## CdHgS2 (space group R3m), +1.5% biaxial strain in the (10-10) plane
rev-vdW-DF2 results
energy difference ΔE with respect to the unstrained lattice: 2.225 meV/atom
average in-plane normal stress (+ tensile, − compressive): 1.009 GPa

## KReF6 (space group Fm-3m), +3% uniaxial strain along [110], other dimensions held
PET-OMat-S (machine-learned potential) results
energy difference ΔE with respect to the unstrained lattice: 1.449 meV/atom
longitudinal stress in uniaxial tension (+) or compression (−): 0.610 GPa

## rhombohedral ordered RbMo0.5W0.5Cl6 (space group R-3m, no. 166), (0001) biaxial strain, ε = +3%
PET-OMat-S (machine-learned potential) results
energy difference ΔE with respect to the unstrained lattice: 1.503 meV/atom
average in-plane normal stress (+ tensile, − compressive): 0.226 GPa

## beta-cristobalite silicon dioxide (space group I-42d, no. 122), applied [100]–[001] shear of +6.75%
r²SCAN results
energy difference ΔE with respect to the unstrained lattice: 6.061 meV/atom
tangential stress: 2.081 GPa

## trigonal Hg4Mg2SSe5 (space group P3m1, no. 156), (0001) biaxial strain, ε = -1%
r2SCAN-L results
energy difference ΔE with respect to the unstrained lattice: 1.285 meV/atom
average in-plane normal stress (+ tensile, − compressive): -0.723 GPa

## rhombohedral Ag6AsPO8 (space group R3, no. 146), (10-10) biaxial strain, ε = -1.5%
HSE results
remark: doubtful
energy difference ΔE with respect to the unstrained lattice: 1.524 meV/atom
average in-plane normal stress (+ tensile, − compressive): -0.880 GPa

## orthorhombic SnCdPb2Te4 (space group Cccm, no. 66), +1.6% [100] uniaxial strain, lateral dimensions fixed
PET-OMat-S (machine-learned potential) results
energy difference ΔE with respect to the unstrained lattice: 1.619 meV/atom
longitudinal stress in uniaxial tension (+) or compression (−): 0.957 GPa

## orthorhombic Ni5Co7 (space group Pmm2, no. 25), +3% [001] uniaxial strain, lateral dimensions fixed
EAM (force field) results
energy difference ΔE with respect to the unstrained lattice: 6.796 meV/atom
longitudinal stress in uniaxial tension (+) or compression (−): 6.300 GPa